Computed values

Formula; Symmetry; Case; Method; Theoretical direct gap Eg,dir [eV]; lab value
sinoite (Si2N2O); -; +2% axial strain along [100] at fixed cross-section; GW (G0W0@PBE); 6.746; -
MgGeO2; P4mm, no. 99; -; DFT-PBE; 2.102; -
rock-salt LiCl; Fm-3m; at 1.5 GPa; DFT (LDA); 6.829; LiCl (Fm-3m) at ambient pressure: band gap 9.33 eV
Ge2CO6; C2, no. 5; +0.8% isotropic strain within the (001) plane; HSE06@PBE; 5.750; -
HfGeO4; P-4m2, no. 115; 20 GPa; AM05; 1.516; -
CuPt-ordered GaAlAs2; R3m, no. 160; uniaxial strain ε = +3% along [1-100]; PBE+D3(BJ); 0.613; -
InAl3Se6; Cm, no. 8; -; HSE06@PBE; 1.502; -
ZnGeO2; Cmc21, no. 36; -; DFT-PBEsol; 1.937; -